- Cs2InPuBr6 (P21/c): r2SCAN+U cesium 5p occupation number per atom 6.0, occupied Cs 5p band center relative to the valence band maximum -7.77 eV, indium 5s occupation number per atom 1.9, occupied In 5s band center relative to the valence band maximum -2.36 eV, indium 5p occupation number per atom 0.8, plutonium 6d occupation number per atom 1.9
- fcc platinum: r2SCAN platinum 5d occupation number per atom 8.9, normalized first moment of the occupied Pt 5d projected density of states about EF -3.41 eV
- In2CrF6 (P-1, #2): r2SCAN+U indium 5s occupation number per atom 0.8, occupied In 5s band center relative to the valence band maximum -5.45 eV, indium 5p occupation number per atom 0.8, occupied In 5p band center relative to the valence band maximum -5.16 eV, chromium 3d occupation number per atom 4.3, occupied Cr 3d band center relative to the valence band maximum -1.43 eV
- MgZrPtCu (F-43m): r2SCAN zirconium 4d occupation number per atom 3.3, normalized first moment of the occupied Zr 4d projected density of states about EF -2.59 eV, platinum 5d occupation number per atom 9.0, normalized first moment of the occupied Pt 5d projected density of states about EF -3.82 eV, copper 3d occupation number per atom 9.7, normalized first moment of the occupied Cu 3d projected density of states about EF -3.14 eV
- Y3PdGe2 (Pnma, #62): r2SCAN yttrium 4d occupation number per atom 1.9, normalized first moment of the occupied Y 4d projected density of states about EF -2.18 eV, palladium 4d occupation number per atom 9.2, normalized first moment of the occupied Pd 4d projected density of states about EF -3.85 eV, germanium 4s occupation number per atom 1.4, normalized first moment of the occupied Ge 4s projected density of states about EF -8.65 eV
- MgNiGa4O8 (R3m, #160): r2SCAN+U nickel 3d occupation number per atom 8.2, occupied Ni 3d band center relative to the valence band maximum -2.21 eV, gallium 4s occupation number per atom 0.5, occupied Ga 4s band center relative to the valence band maximum -6.29 eV, gallium 4p occupation number per atom 0.7, occupied Ga 4p band center relative to the valence band maximum -4.30 eV
- La2Ni7P4 (Pmn21): r2SCAN phosphorus 3p occupation number per atom 3.8, normalized first moment of the occupied P 3p projected density of states about EF -4.86 eV
- C12H10Br2O3 (P-1, #2): r2SCAN+rVV10 bromine 4p occupation number per atom 5.0, occupied Br 4p band center relative to the valence band maximum -2.13 eV
- Ba3Lu2UO9 (P-3m1, #164): r2SCAN uranium 6d occupation number per atom 1.8, occupied U 6d band center relative to the valence band maximum -3.62 eV, uranium 5f occupation number per atom 2.5, occupied U 5f band center relative to the valence band maximum -2.39 eV, oxygen 2p occupation number per atom 4.9, occupied O 2p band center relative to the valence band maximum -2.09 eV
- K2AgInF6 (R-3, #148): r2SCAN potassium 3p occupation number per atom 6.0, occupied K 3p band center relative to the valence band maximum -12.09 eV, silver 4d occupation number per atom 9.9, occupied Ag 4d band center relative to the valence band maximum -0.77 eV, indium 5s occupation number per atom 0.4, occupied In 5s band center relative to the valence band maximum -6.36 eV
- Zr6GaSn (Pm-3, #200): r2SCAN tin 5s occupation number per atom 1.3, normalized first moment of the occupied Sn 5s projected density of states about EF -8.22 eV, tin 5p occupation number per atom 3.0, normalized first moment of the occupied Sn 5p projected density of states about EF -3.00 eV
- SrNiZrS3 (Cmcm, #63): r2SCAN nickel 3d occupation number per atom 8.9, normalized first moment of the occupied Ni 3d projected density of states about EF -1.69 eV, zirconium 4d occupation number per atom 2.9, sulfur 3p occupation number per atom 4.9, normalized first moment of the occupied S 3p projected density of states about EF -4.66 eV
- C5H11NO2S (C2/c, #15): r2SCAN+rVV10 carbon 2p occupation number per atom 2.8, occupied C 2p band center relative to the valence band maximum -5.70 eV, hydrogen 1s occupation number per atom 0.6, occupied H 1s band center relative to the valence band maximum -6.29 eV, oxygen 2p occupation number per atom 4.7, occupied O 2p band center relative to the valence band maximum -3.64 eV
- Sc10C3Bi4 (I4/mmm, #139): r2SCAN scandium 3d occupation number per atom 1.9, normalized first moment of the occupied Sc 3d projected density of states about EF -2.52 eV, carbon 2p occupation number per atom 3.5, normalized first moment of the occupied C 2p projected density of states about EF -3.18 eV, bismuth 6s occupation number per atom 1.7, normalized first moment of the occupied Bi 6s projected density of states about EF -11.99 eV
- Sr2Pd3Sn4Ge (P-4m2, #115): r2SCAN palladium 4d occupation number per atom 9.4, normalized first moment of the occupied Pd 4d projected density of states about EF -3.26 eV, tin 5s occupation number per atom 1.5, normalized first moment of the occupied Sn 5s projected density of states about EF -7.49 eV, tin 5p occupation number per atom 2.9, normalized first moment of the occupied Sn 5p projected density of states about EF -2.91 eV
- Y4Bi2Sb (I-42d, #122): r2SCAN+rVV10 yttrium 4d occupation number per atom 2.1, normalized first moment of the occupied Y 4d projected density of states about EF -2.37 eV, bismuth 6s occupation number per atom 1.6, normalized first moment of the occupied Bi 6s projected density of states about EF -11.54 eV, bismuth 6p occupation number per atom 3.8, normalized first moment of the occupied Bi 6p projected density of states about EF -3.07 eV